First-principles data

Ag7Te5 (C2/m) by r2SCAN+rVV10 → unscreened plasma frequency 2.83 eV, root mean square (RMS) electron velocity on the Fermi surface 4.22 ×10⁵ m/s, bulk resistivity × electron mean free path 29.6 ×10⁻¹⁶ Ω m², ħω_p,min 1.77 eV, maximum plasma energy ħω_p 3.93 eV, ρ × λ (best axis) 17.7 ×10⁻¹⁶ Ω m²
Cu3O2Cl2 (P-1) by r2SCAN+rVV10 → d_NN(Cu–O) 1.91 angstrom, d_NN(Cu–Cl) 2.33 angstrom
Chevrel-phase TbMo6S8 by r2SCAN meta-GGA → 450 nm reflectance 40 %, 550 nm reflectance 46 %, 633 nm reflectance 46 %, 650 nm reflectance 45 %
Mg3Pt2Si2 (Pbcm) by r2SCAN meta-GGA → density of states at the Fermi energy 0.25 per eV per atom
Pr6MoO12 (R-3) by HSE06 hybrid DFT (remark: 4f levels left out) → calculated E_g 3.51 eV
Zr2BiS (R3m) by r2SCAN meta-GGA → unscreened plasma frequency 4.21 eV, root mean square (RMS) electron velocity on the Fermi surface 4.90 ×10⁵ m/s, bulk resistivity × electron mean free path 14.9 ×10⁻¹⁶ Ω m², ħω_p,min 3.96 eV, maximum plasma energy ħω_p 4.33 eV, ρ × λ (best axis) 14.1 ×10⁻¹⁶ Ω m²
LiCa2YSe4 (P2/m) by r2SCAN meta-GGA → enthalpy of formation -2.11 eV/atom
MnHPO3 (P21/c) by r2SCAN+U → total magnetic moment per atom 0.00 μ_B/atom
C16H15NO8 (P-1) by r2SCAN+rVV10 → number of electrons in occupied 2p states per N atom 4.1, VBM-referenced center of mass of the occupied N 2p partial DOS -5.62 eV
BaZnNpO5 (C2/c) by HSE06 hybrid DFT → calculated E_g 3.55 eV
Cs2TiBr4 (I4/mmm) by r2SCAN+U+rVV10 → ab-plane hole mass 4.2 m_0
LaNiAgGa2 (P4/nmm) by r2SCAN meta-GGA → EFG V_zz (La) 7.30 ×10²¹ V/m², quadrupole asymmetry parameter for lanthanum 0.00, abs(C_Q) for La 36.4 MHz, max. NQR freq. (La) 7.79 MHz, EFG V_zz (Ni) -0.90 ×10²¹ V/m², quadrupole asymmetry parameter for nickel 0.00
C6H6BClO2 (P21/c) by r2SCAN+rVV10 → ΔE_hull 185 meV/atom, E_coh 5.09 eV/atom, crystallographic density D_x 1.49 g/cc
CsK2In3Br6 (C2/m) by r2SCAN+rVV10 → calculated direct band gap 2.89 eV
C12H11ClN4O2 (P-1) by r2SCAN + spin-orbit coupling → spin-splitting energy ΔE (VB) 0.00 meV, valence-band spin-splitting coefficient α 0.00 eV Å, conduction-band spin splitting 0.00 meV, spin-splitting strength α in the conduction band 0.00 eV Å
RbMgMnBr5 (C2/c) by r2SCAN+U+rVV10 → ΔE_hull 59 meV/atom, crystallographic density D_x 3.70 g/cc
BaIn(AsO4)2 (C2/m) by r2SCAN meta-GGA → number of electrons in occupied 5p states per Ba atom 5.9, mean energy of the filled barium 5p states measured from the Fermi level -9.84 eV, number of electrons in occupied 5s states per In atom 0.5, mean energy of the filled indium 5s states measured from the Fermi level -5.40 eV, number of electrons in occupied 5p states per In atom 0.7, mean energy of the filled indium 5p states measured from the Fermi level -3.76 eV
NaTi2Cl6 (C2/m) by r2SCAN+U → effective density of states in the valence band at room temperature 8.3e+20 cm⁻³, energy separation to the next valence band of the same spin 0.39 eV, energy distance to the opposite-spin VBM 2.71 eV
Rb(O2)F2 (P-1) by r2SCAN+rVV10 shifted to the HSE06 gap → long-wavelength index of refraction 1.98, ε_∞ 3.92, static electronic birefringence 1.338, birefringence at 589 nm 3.050, energy at which direct absorption first reaches 1 per micrometre 2.36 eV, calculated onset energy in excess of the band gap E_g 0.04 eV
SrAgF4 (C2/m) by r2SCAN meta-GGA → C11 81.2 GPa, C12 29.9 GPa, C13 40.5 GPa, C22 84.5 GPa, C23 34.0 GPa, C33 101 GPa
EuGaN (P4/nmm) by HSE06 hybrid DFT → calculated E_g 0.00 eV
Ti3Rh2Pd3 (P-62m) by r2SCAN meta-GGA → density of states at the Fermi energy 0.87 per eV per atom
YSc2Au2 (P4/mbm) by r2SCAN meta-GGA → imaginary part of the interband dielectric function at 0.5 eV 63, imaginary part of the interband dielectric function at 0.75 eV 48, imaginary part of the interband dielectric function at 1 eV 48, imaginary part of the interband dielectric function at 1.25 eV 39, imaginary part of the interband dielectric function at 1.5 eV 28, imaginary part of the interband dielectric function at 2 eV 14
Mg2Ru5P3 (Cmc21) by r2SCAN meta-GGA → unscreened plasma frequency 2.08 eV, root mean square (RMS) electron velocity on the Fermi surface 2.48 ×10⁵ m/s, bulk resistivity × electron mean free path 31.3 ×10⁻¹⁶ Ω m², ħω_p,min 0.82 eV, maximum plasma energy ħω_p 2.63 eV, ρ × λ (best axis) 19.7 ×10⁻¹⁶ Ω m²